First-principles data

At the MACE-MPA-0 (machine-learned potential) level, triclinic Cd1 Hg3 Se6 Zn2 (P1, no. 1) shows a formation energy of -0.4 eV/atom. At the DFT (PBEsol) level, trigonal As1 Cs1 F6 K1 (P3m1, no. 156) shows a formation energy of -2.4 eV/atom. According to PET-OMAD-S+D3(BJ) (machine-learned potential), trigonal As1 In1 Se1 Sn1 (P3m1, no. 156) has a formation energy of -0.2 eV/atom. At the PET-MAD-S 1.6 (machine-learned potential) level, trigonal Ge1 Si9 Sn2 (P3m1, no. 156) shows a formation energy of 0.1 eV/atom. According to PBEsol+SOC, CsRb2LaI6 (R3) (remark: doubtful: it includes the strain energy of another functional's geometry) has a formation energy of -1.7 eV/atom. At the DFT (r2SCAN) level, trigonal Ca2 Cd1 P2 (P3m1, no. 156) shows a formation energy of -1.0 eV/atom. At the SCAN+rVV10 level, Ca2AlGaO5 (Cm) shows a formation energy of -3.1 eV/atom. According to hybrid DFT (HSE06), cubic Ga1 Ta3 (Pm$\bar{3}$n, no. 223) (remark: doubtful: it includes the strain energy of another functional's geometry) has a formation energy of -0.1 eV/atom.